First-principles data

| Formula | Space group | System | Method | Longest distance from Zr to its first shell of neighbours [Å] | Strain normal to the (100) plane [%] |
|---|---|---|---|---|---|
| ordered Zr0.5Hf0.25Ti0.25O2 | P1, triclinic | -0.5% isotropic strain within the (100) plane | DFT-LDA | 2.226 | 0.350 |